monoclinic Sb1 Te3 (C2/m) was studied in r²SCAN+rVV10, where its DOS at the Fermi level equals 0.56 per eV per atom.

MnS2 (Fd-3m) was studied in r2SCAN meta-GGA, where its DOS at the Fermi level equals 0.022 per eV per atom.